Computed values

| formula | system | theory | remark | result |
|---|---|---|---|---|
| C6H6* dissociation to cyclo[CCHCHCHCHCH]* and H* over Rh(211) | - | optB88-vdW//rev-vdW-DF2 | the same calculation in rev-vdW-DF2 missed its lab check | transition-state energy relative to the adsorbed reactant 1.05 eV; ETS relative to the gas-phase reactant -1.36 eV |
| gas-phase dissociative electron attachment e⁻ + WF6(NHMe2) → WF6⁻ + HNMe2 | - | r2SCAN-D4//ωB97X-D3(BJ) | not checked against measurements | thermochemical threshold at 0 K -1.99 eV |
| perovskite CaHfO3 | (001) film at +2% biaxial strain, space group P21/m | r2SCAN+rVV10 | not checked against measurements | average length of the bonds to calcium 2.474 Å; minimum bond length around Ca 2.346 Å; effective coordination number of Ca 6.4; largest deviation of Ca from its ideal lattice site 0.29 Å; average length of the bonds to hafnium 2.093 Å; minimum bond length around Hf 2.061 Å |
| p(2×1)-O/Mo(110) (0.5 ML, threefold hollow) | surface O atom (bonded to 3 Mo, and to Al of the adsorbate; 0.2 Å above the adsorbate-free surface's top heavy atom; one of 2 alike) beside reacted AlMe2(OiPr) (split into C4H10AlO (on Mo and O) and CH3 (on Mo)), θ = 0.89 nm⁻² | RPBE ΔSCF on r2SCAN+rVV10 geometries | its lab check passed, but had no case like this; other products may be lower | EB(O 1s) (EF = 0, calibrated to one experimental line) 530.84 eV |
| low-density amorphous InGaZnO4 (5.24 g/cm³) | Ga atom (bonded to 4 O; 3.78 Å from the defect) at an O vacancy holding one H (charge -1; as H on metal; the missing O was bonded to 1 In and 2 Zn; nearest metals In at 1.7 Å, Zn at 1.8 Å, Zn at 1.9 Å, Zn at 2.5 Å and Zn at 3.2 Å) | LAK on r2SCAN geometries | such values missed their lab check; a learned potential made the glass; metals trap two of the electrons, and in HSE06 such forms are almost never as stable as charge +1 | ⁷¹Ga QCC (C_Q) 14.2 MHz |
| non-crystalline In–Ga–Zn oxide with [In]:[Ga]:[Zn] = 1:3:2 | O atom (neighbours Ga at 1.82 Å (which has 3 O), Ga at 1.83 Å (4 O); 2.67 Å from the defect) at an O vacancy (charge +1; the missing O was bonded to 2 Ga and 1 Zn; nearest metals Ga at 1.6 Å, Ga at 1.9 Å, Zn at 2.1 Å, Zn at 3.8 Å and Ga at 3.8 Å) | LAK on r2SCAN geometries | not checked against measurements; a learned potential made the glass; this form is never the stable one in HSE06 | ¹⁷O isotropic hyperfine coupling constant -49.5 MHz; principal value of A(¹⁷O) with the smallest magnitude -34.7 MHz; ¹⁷O hyperfine principal value (intermediate in magnitude) -35.3 MHz; oxygen-17 principal hyperfine parameter A of largest magnitude -78.5 MHz |
| gas-phase dissociative electron attachment e⁻ + TeMe(NCO) → Te(NCO)⁻ + CH3 | - | PBE0-D3(BJ)//ωB97X-D3(BJ) | not checked against measurements | thermochemical threshold at 0 K -0.17 eV |
| gaseous YCp | name: (cyclopentadienyl)yttrium | r2SCAN-D4//ωB97X-D3(BJ) | not checked against measurements; a ground state's spin is unsure | vertical ionization energy 5.14 eV; ionization energy (adiabatic) 5.08 eV; vertical electron affinity (VEA) 0.84 eV; AEA 0.92 eV |
| amorphous Si3N4, surface groups: 4.3 NH2/nm² + 4.3 NH/nm² | reaction N-H* + Ru(tmm)(CO)3 → N-Ru(CO)3(tmm·H)* (Ru(tmm)(CO)3 = tricarbonyl(trimethylenemethane)ruthenium) at a full inhibitor layer of CF3COOH (bound by CF3COOH + NH2* → C2O2F3* + NH3; 3.4 per nm²), 1.16 nm² periodic slab model | HSE06-D3(BJ)//r2SCAN+rVV10 | not checked against measurements; from a constrained structure, not a true saddle; its edge-sharing tetrahedra may be unusually reactive; one patch of a glass that a learned potential made; the slab has a lower form; the true top may be higher | apparent barrier (transition state vs. separated reactants) 1.91 eV; activation energy Ea referenced to the adsorbed state 2.34 eV; transition-state energy difference between the inhibited and uninhibited surfaces (inhibited − uninhibited, each at its best site) 1.55 eV |
| amorphous In-Ga mixed oxide with a molar In-to-Ga ratio of 2:1 | O atom (bonded to 1 In and 3 Ga at 1.83 to 2.42 Å), quenched sample no. 1, free of defects | HSE06 on r2SCAN geometries | such values missed their lab check; a learned potential made the glass | nuclear quadrupole coupling constant C_Q of ¹⁷O -3.47 MHz |
| WF6* + BH2* → WF5* + BH2F* on W(110) | - | harmonic transition-state theory on RPBE//rev-vdW-DF2 | an adsorbed state has a lower form, perhaps behind a barrier; the path may rise further; only an estimate, as no saddle converged; further bonds break past the saddle | log10 of the forward rate constant in s⁻¹ at 200 °C, per site at unit coverages 6.1; log10 of the forward rate constant in s⁻¹ at 300 °C, per site at unit coverages 7.1; log10 of the forward rate constant in s⁻¹ at 400 °C, per site at unit coverages 7.8 |
| N on O's site in amorphous In-Ga-Zn oxide (In:Ga:Zn = 1:4:1) | at an O site originally bonded to Ga at 1.83 Å, Ga at 1.92 Å, Ga at 2.15 Å | DD-PBE0 | a learned potential made the glass; not checked against measurements, and a related check on crystals missed; a single hole may be bound too weakly; one site in one model | (0/-) charge transition level below the CBM 1.75 eV; (0/-) charge transition level above the VBM 2.38 eV |
| an isolated pair of neutral Li and Na atoms | lowest electronic state found, positive if the Na end is positive | scalar-relativistic r2SCAN | - | net electric dipole at a pair distance of 1.2 Å 0.79 D; net electric dipole at a pair distance of 1.3 Å 0.66 D; net electric dipole at a pair distance of 1.4 Å 0.54 D; net electric dipole at a pair distance of 1.5 Å 0.44 D; net electric dipole at a pair distance of 1.6 Å 0.34 D; net electric dipole at a pair distance of 1.8 Å 0.21 D |
| gas-phase dissociative ionization e⁻ + TiF4(OMe2) → TiF4 + Me2O⁺ + 2 e⁻ | - | B2GP-PLYP-D3(BJ)//ωB97X-D3(BJ) | not checked against measurements | thermochemical threshold at 0 K 10.50 eV |
| (2×2) phase of fcc-site O on Ir(111) at 1/4 ML coverage | surface Ir atom (bonded to 9 Ir, and to 2 C of the adsorbate; 1.0 Å below the adsorbate-free surface's top heavy atom) beside intact adsorbed hexafluorobutadiene, θ = 0.98 nm⁻² | PBEsol ΔSCF on r2SCAN+rVV10 geometries | its lab check passed, but had no case like this; at best metastable, as a reacted form is lower; a bond of the surface opens | EB(Ir 4f7/2) (EF = 0, calibrated to one experimental line) 60.78 eV; Ir 4f7/2 binding energy shift relative to the substrate peak -0.03 eV |
| Cr(CO)6 on a clean germanium (100) surface, p(2×2) reconstruction with asymmetric (buckled) dimers | molecular adsorption, coverage 0.78 nm⁻² | r2SCAN+rVV10 | - | distortion energy of the surface on adsorption 0.01 eV; deformation energy of the adsorbate 0.01 eV; interaction energy of the deformed adsorbate and surface -0.50 eV; nonlocal vdW term of the adsorption energy -0.37 eV |